First-principles data

ZrSiO4 in I41/amd, interstitial H, charge 0, spin 1/2, about C1 symmetry, nucleus: O with 1 Si at 1.61 Å and 2 Zr at 2.19 Å, 2.19 Å from the atom with the most spin / r²SCAN on HSE06 geometries (remark: this charge is never the stable one; in a test radical the isotropic part was over 25% off the all-electron value) / isotropic hyperfine parameter a for ¹⁷O 1.09 MHz / axial component of the ¹⁷O hyperfine tensor, (A∥ − A_iso)/2 -1.47 MHz
rock-salt MgO, (N_O–N_O) defect complex, charge -1, spin 1/2, about D2h symmetry, nucleus: N with 6 Mg at 2.09 to 2.12 Å, part of the defect and with the most spin, mean of 2 alike / HSE06 hybrid DFT / principal component of A(¹⁴N) with the smallest absolute value -5.12 MHz / ¹⁴N A-tensor eigenvalue of intermediate magnitude -5.34 MHz / largest-magnitude principal value of the ¹⁴N hyperfine tensor 59.4 MHz / part of the ¹⁴N hyperfine constant a_iso due to core-electron spin polarization -21.5 MHz
the aqueous cleavage of the Si-Ge bond of Si(OH)F2-GeH3 (a cluster model of SiGe) by F⁻, 3 further explicit waters, etchant at 1 mol/L, associative path / ωB97M-V/C-PCM//B3LYP-D4 (remark: this method missed its lab check; the change with temperature is unreliable; ωB97M-V's barriers for Ge and SiGe are far above those from measured etch rates) / decadic logarithm of the Eyring–Polanyi rate per bond in s⁻¹ at 80 °C with etchant at 1 mol dm⁻³ 6.1
Ca-Cu-Cd compound CaCu9Cd2 in P4/mbm, #127, r2SCAN structure / r²SCAN+SOC + Boltzmann transport with a constant mean free path (remark: the same calculation in r2SCAN missed its lab check) / ordinary RH (B ∥ a, B → 0, 295 K) -0.641 ×10⁻¹⁰ m³/C / weak-field ordinary Hall constant at 295 K for a c-axis field (positive if hole-like) -1.98 ×10⁻¹⁰ m³/C / directional mean of the ordinary Hall coefficient for ωcτ ≪ 1 at 295 K (RH < 0 for electrons) -1.09 ×10⁻¹⁰ m³/C
Cl-covered diamond(100) at 4.0 Cl atoms/nm², starting from the clean (2×1) symmetric-dimer surface, removal of one surface atom as CCl2(g), 1.01 nm² cell / HSE06//r²SCAN+rVV10 (remark: not checked against measurements; an upper bound; r2SCAN+rVV10's magnetism here may be an artefact) / ΔE_removal at the most favorable site found, with any ligands drawn from the surface 9.04 eV
monoclinic HfO2, (Sc_Hf–Nb_Hf) defect complex, in its lowest form at each charge / HSE06 hybrid DFT (remark: the supercell may bias an open shell's anisotropy; not checked against measurements) / (0/-1) charge transition level above the VBM at -1.5% hydrostatic volume change 4.061 eV / (0/-1) charge transition level above the VBM at +1.5% hydrostatic volume change 3.957 eV / (0/-1) charge transition level above the VBM at -2% biaxial strain in the (001) plane 4.178 eV / (0/-1) charge transition level above the VBM at +2% biaxial strain in the (001) plane 3.884 eV / Fermi level above EV at which the stable charge state changes between 0 and -1, at -1% strain under uniaxial stress along [100] 4.050 eV / Fermi level above EV at which the stable charge state changes between 0 and -1, at +1% strain under uniaxial stress along [100] 3.947 eV
otherwise H-passivated (110) surface of Si, band of the Si-H stretch of SiH bonded to three Si (4 modes per cell) beside the reacting site before the step GaCl3(g) → GaCl2* + Cl* (at two bonded surface atoms (bare Si and bare Si)), 1.3 nm² cell / GGA-PBEsol / intensity-weighted ⟨ν̃_harm⟩ 2081 1/cm
zinc-blende GaAs in F-43m, Ga on As's site next to Ga on As's site, charge -1, spin 1/2, about C1 symmetry, nucleus: Ga with 4 As at 2.44 to 2.46 Å, 6.13 Å from the atom with the most spin / r²SCAN on HSE06 geometries (remark: sensitive to the k-mesh) / local spin population from Voronoi analysis 0.029 electrons
hydroxylated wurtzite ZnO(0001) (5.6 bridging OH/nm²), C atom (in C4H10Al; bonded to 3 H and C; 4.0 Å above the adsorbate-free surface's top heavy atom) of reacted AlEt3 (split into C4H10Al (on O) and C2H5 (on Zn)), coverage 0.92 per nm² / r²SCAN+rVV10 (remark: the slab has an unscreened polarization field; other products may be lower) / d_C-H 1.09 Å / C–C bond length 1.54 Å
amorphous In-Ga-Zn oxide (In:Ga:Zn = 1:1:2), Zn atom (bonded to 5 O at 2.01 to 2.28 Å), defect-free, quenched sample 8 / HSE06 on r²SCAN geometries (remark: such values missed their lab check; a learned potential made the glass) / ⁶⁷Zn quadrupole coupling constant (C_Q) 7.8 MHz
beta-Ga2O3 in C2/m, #12, (H_i–Fe_Ga) defect complex, in its lowest form at each charge / HSE06 hybrid DFT (remark: the supercell may bias an open shell's anisotropy; not checked against measurements) / slope of the defect formation energy versus biaxial strain in the (001) plane (tensile positive) for charge state 0 -128 meV/% / strain derivative of the defect formation energy under uniaxial tension along [100], charge state 0 -41 meV/%
wurtzite AlN in P63mc, Pt on Al's site, net spin 1 μB at charge -2 and 0 μB at charge -3 / r²SCAN + one-dimensional multiphonon theory with HSE06 coupling (remark: such values missed their lab check badly, and real capture can be far faster) / electron capture cross section by direct multiphonon emission at room temperature for the defect in charge state -2 1.6e-19 cm²